Calculated properties

extra hydrogen atom in an interstitial position near the boundary between HfO2 (amorphous) and WS2 (monolayer), 0.4 Å inside 1L WS2 from interface #1, 1 O neighbours at charge +1, 1 Hf neighbours at charge -1
functional: TASK
remark: one site in one model; one charge is only metastable; the same calculation in HSE06 missed its lab check
(+1/0) charge transition level above the VBM of monolayer WS2: 3.88 eV